First-principles data

LaTaO₂F₄ in P6₃/m was studied in r²SCAN+rVV10, where its magnetic moment equals 0.00 μB/atom.